Crystal & Theory & Remark & Reaction energy for separately adsorbed reactants and products [eV] \\
\hline
the reaction CH3NCH* → CH2NCH* + H* on Pt(111) & RPBE//rev-vdW-DF2 & not checked against measurements & 0.44 \\